DFT results

compound, symmetry, system, functional, remark, result, experiment
Ba2ScSnO6, Fm-3m, -, r2SCAN+SOC, -, density of states within about 0.4 eV of the Fermi energy 0.715 states/eV per atom, -
hexagonal HfZrNbN3, P-6m2, -, MS-B86bl, -, density of states within about 0.4 eV of the Fermi energy 0.240 states/eV per atom, -
rhombohedral ruthenium, R-3m, "H_{i}⁰, simulation box of 36 atoms", rev-vdW-DF2, -, density of states within about 0.4 eV of the Fermi energy 0.861 states/eV per atom, -
monoclinic W4Mo2C3, Cm, "V_{C}⁰ (site 1 of 2), simulation box of 27 atoms", HSE12s, -, density of states within about 0.4 eV of the Fermi energy 0.426 states/eV per atom, -
rhombohedral YZr2Co9, R3m, "Y_{Co}⁰ (site 5 of 5), simulation box of 36 atoms", r²SCAN, -, density of states within about 0.4 eV of the Fermi energy 0.981 states/eV per atom; spin polarization around the Fermi energy -42.70 %; total spin magnetic moment of the cell 31.95 Bohr magnetons; maximum local spin moment 1.741 Bohr magnetons, -
monoclinic Hf6Ta2C5N3, Pm, -, SOGGA, -, density of states within about 0.4 eV of the Fermi energy 0.270 states/eV per atom, -
tetragonal Ta2NbO6, P42/mnm, "V_{Nb}⁰, simulation box of 36 atoms", WC, -, density of states within about 0.4 eV of the Fermi energy 0.221 states/eV per atom, -
rhombohedral RhPt3Al4, R3, "Pb_{Al} (next to 6 Al, 5 Pt and 2 Rh), 1 of 16 replaced", r²SCAN, -, density of states within about 0.4 eV of the Fermi energy 0.380 states/eV per atom, -
tetragonal La4BiTe7, P-4m2, -, N12, doubtful, density of states within about 0.4 eV of the Fermi energy 0.284 states/eV per atom, -
PdAu3Cu3Sn5, Cm, "neutral Cu vacancy (next to 1 Au, 1 Cu, 1 Pd and 5 Sn), 36-atom cell", GGA-PBEsol, -, density of states within about 0.4 eV of the Fermi energy 0.395 states/eV per atom, -
tetragonal Zr4AuGa, P4/mcc, -, r2SCAN+SOC, -, density of states within about 0.4 eV of the Fermi energy 1.081 states/eV per atom, -
orthorhombic SrMg2Rh, Cmcm, "Ca_{Mg}, 1 of 16 replaced", HSE, -, density of states within about 0.4 eV of the Fermi energy 0.422 states/eV per atom, -
C11b molybdenum digermanide, -, "Pb_{Mo}, with 6.25% lead", r²SCAN, -, density of states within about 0.4 eV of the Fermi energy 0.287 states/eV per atom, -
orthorhombic Sr4MoVO8, Cmmm, "Sr_{i}⁰, simulation box of 28 atoms", HSE, -, density of states within about 0.4 eV of the Fermi energy 0.005 states/eV per atom; total spin magnetic moment of the cell 8 Bohr magnetons; maximum local spin moment 1.571 Bohr magnetons, -
orthorhombic Mg2PtPd3, Cmmm, "B_{i}⁰, simulation box of 36 atoms", SOGGA, -, density of states within about 0.4 eV of the Fermi energy 0.458 states/eV per atom, -
monoclinic Zr8C4O3, C2/m, "V_{C}⁰ (site 1 of 3), simulation box of 30 atoms", HISS, -, density of states within about 0.4 eV of the Fermi energy 0.318 states/eV per atom, -
AuInSn, Cm, -, HSE, -, density of states within about 0.4 eV of the Fermi energy 0.320 states/eV per atom, -
tetragonal RuCo2Ni, P4/mmm, "Au_{Ru}, with 25% gold", r2SCAN+rVV10, -, density of states within about 0.4 eV of the Fermi energy 0.915 states/eV per atom; spin polarization around the Fermi energy -42.07 %; total spin magnetic moment of the cell 22.68 Bohr magnetons; maximum local spin moment 2.069 Bohr magnetons, -
orthorhombic ferroferric oxide, Cmcm, -, LDA, -, density of states within about 0.4 eV of the Fermi energy 0.553 states/eV per atom; maximum local spin moment 3.723 Bohr magnetons, "Fe3O4 (Fd-3m): ordered moment 3.7 μB (powder, for Fe, 298 K, B (octahedral) site, room temperature uncertain)"
tetragonal Sr2Pd4CuGe3, P-4m2, -, r²SCAN, -, density of states within about 0.4 eV of the Fermi energy 0.503 states/eV per atom, -
monoclinic SrCuZn3, C2/c, "Ba_{Sr}, 1 of 6 replaced", r²SCAN, -, density of states within about 0.4 eV of the Fermi energy 0.501 states/eV per atom, -
Ba3ScTi2O9, P-3m1, "neutral N interstitial, 30-atom cell", r2SCAN+D3(BJ)-ATM, -, density of states within about 0.4 eV of the Fermi energy 0.001 states/eV per atom; total spin magnetic moment of the cell 1 Bohr magnetons; maximum local spin moment 0.374 Bohr magnetons, -
monoclinic Ag4TeSe3S2, Cm, -, r²SCAN, -, density of states within about 0.4 eV of the Fermi energy 0.386 states/eV per atom; mixing energy relative to Ag2Te2S and Ag2Se2S in the C2/m structure -4.298 meV atom⁻¹, -
trigonal K2PdNiH6, P-3m1, -, r2SCAN+rVV10, -, density of states within about 0.4 eV of the Fermi energy 0.093 states/eV per atom, -